the Ti(CH$_2$)Cl$_3$–TiSi$_2$(131) adsorption system (Strukturbericht C54 substrate, Si/Ti termination, Miller indices in the a < b < c setting) was studied in rev-vdW-DF2 (remark: some starts fell apart, so it may be short-lived), where its shortest bond from adsorbate Ti to surface Si equals 2.47 Å, its shortest bond from adsorbate Ti to surface Ti equals 2.97 Å, its shortest bond from adsorbate C to surface Si equals 1.84 Å, its shortest bond from adsorbate C to surface Ti equals 2.44 Å, its shortest bond from adsorbate Cl to surface Ti equals 2.38 Å and its Ti-C bond length within the adsorbate equals 2.37 Å.